Calculated properties

alpha-quartz silica, complex of S replacing O and interstitial O, charge 0 by r2SCAN (remark: such values missed their lab check) => initial-state O 1s binding-energy shift from the perfect crystal (one atom 1.7 Å from the defect's centre) 0.58 eV, initial-state O 1s binding-energy shift from the perfect crystal (one atom 2.8 Å from the defect's centre) 0.08 eV, initial-state O 1s binding-energy shift from the perfect crystal (one atom 2.9 Å from the defect's centre) -0.05 eV, initial-state O 1s binding-energy shift from the perfect crystal (one atom 3.0 Å from the defect's centre, the lower in value of 2 sorts there) -0.09 eV, initial-state O 1s binding-energy shift from the perfect crystal (one atom 3.0 Å from the defect's centre, the higher in value of 2 sorts there) 0.15 eV, initial-state O 1s binding-energy shift from the perfect crystal (mean over 2 atoms 3.1 Å from the defect's centre, the lower in value of 2 sorts there) 0.04 eV
ordered Hf0.5Zr0.5O2 in Pc, #7, complex of C replacing O and the O vacancy, polar orthorhombic phase, Hf and Zr in alternate (001) planes, charge +2, on the O site with 2 Hf at 2.04 to 2.14 Å and 1 Zr at 2.17 Å and the O site with 2 Zr at 2.03 to 2.16 Å and 1 Hf at 2.13 Å by r2SCAN (remark: such values missed their lab check) => initial-state O 1s binding-energy shift from the perfect crystal (one atom 2.0 Å from the defect's centre) 1.86 eV, initial-state O 1s binding-energy shift from the perfect crystal (one atom 2.4 Å from the defect's centre) 0.44 eV, initial-state O 1s binding-energy shift from the perfect crystal (one atom 3.1 Å from the defect's centre) 0.16 eV, initial-state O 1s binding-energy shift from the perfect crystal (one atom 3.2 Å from the defect's centre) 0.79 eV, initial-state O 1s binding-energy shift from the perfect crystal (one atom 3.3 Å from the defect's centre, the lower in value of 2 sorts there) 0.52 eV, initial-state O 1s binding-energy shift from the perfect crystal (one atom 3.3 Å from the defect's centre, the higher in value of 2 sorts there) 0.58 eV
baddeleyite-type hafnium oxide, complex of Zr replacing Hf and interstitial O, charge +2 by r2SCAN (remark: such values missed their lab check) => initial-state O 1s binding-energy shift from the perfect crystal (one atom 2.9 Å from the defect's centre, the higher in value of 2 sorts there) 3.71 eV, initial-state O 1s binding-energy shift from the perfect crystal (one atom 3.0 Å from the defect's centre) 0.33 eV, initial-state O 1s binding-energy shift from the perfect crystal (one atom 3.1 Å from the defect's centre) 0.42 eV, initial-state O 1s binding-energy shift from the perfect crystal (one atom 3.2 Å from the defect's centre) 0.43 eV, initial-state O 1s binding-energy shift from the perfect crystal (one atom 3.3 Å from the defect's centre) 0.37 eV, initial-state O 1s binding-energy shift from the perfect crystal (one atom 3.6 Å from the defect's centre) 0.54 eV